Computed values

At the DFT-PBE level, Cs2Rh3Pb5 (space group R-3m, #166) shows a magnetization M of 0.00 Bohr magnetons per atom.